Crystal, Symmetry, Case, Theory, Remark, Result
AuBr2Rb3, I4/mmm, on the lattice of Rb3AuI2, hybrid DFT (HSE06), -, mean distance to the closest neighbouring atom 3.619 Å; mean bond length between the Br site and its 6 nearest neighbours 3.673 Å
Al6TaW, C2/m, -, DFT (r2SCAN), -, volume 15.3 Å3/atom
ordered In0.4Al0.6As, I-4m2, at 1 GPa, DFT (PBEsol), -, lowest q = 0 optical phonon frequency ν_opt (minus sign if imaginary) 46.04 cm^-1
dhcp palladium, P6_3/mmc, -1.6% uniaxial strain along [11-20], DFT-LDA, -, electronic DOS in a window of about ±0.2 eV centered on the Fermi energy 2.170 states/eV per atom; average Fermi velocity 2.398 10⁵ m/s
InAl2P2As, I-4m2, -2.4% uniaxial strain along [110], DFT (r2SCAN), -, E(ε) − E(0) 3.142 meV/atom; tension-positive uniaxial stress -1.769 GPa
aluminum thiophosphate (AlPS4), I-4, -, r²SCAN+rVV10, doubtful, m_h* (harmonic average over directions) 0.925 m_0
Ge2Si3Sn, I-4m2, -, r²SCAN+rVV10, -, m_h* (harmonic average over directions) 0.143 m_0
Nb3PtTa, Cm, -, DFT (PBEsol), -, longitudinal sound velocity v_l (polycrystalline) 4.986 km/s; S-wave velocity of the polycrystalline material 2.467 km/s; Debye temperature Θ_D from the average sound velocity 320.7 K
HfMo2PtS8, C2/m, -, DFT (PBEsol), -, volume 19.2 Å3/atom
CsKLi2Te2, P4mm, -, PET-OMat-S (machine-learned potential), -, volume 34.0 Å3/atom
CNVW3, Imm2, +3% biaxial strain in the (010) plane, DFT (r2SCAN), -, longest C–neighbour distance in the first coordination sphere 2.171 Å; lattice strain perpendicular to the (010) planes -1.121 %
B2NNi2Sr, I4/mmm, -, DFT (r2SCAN), -, computed energy gap 0.00 eV
CoO6PbRu, P312, -, DFT (r2SCAN), -, lowest q = 0 optical phonon frequency ν_opt (minus sign if imaginary) 87.10 cm^-1
CuH4WNS4, I-4, -, SCAN+rVV10, -, m_e* 2.30 m_0
BaZnGe, P63/mmc, +1.6% biaxial strain in the (0001) plane, DFT (r2SCAN), -, lattice strain perpendicular to the (0001) planes -1.156 %
N2SSbZr4, P-6m2, -, DFT-LDA, -, ΔE_f -1.72 eV per atom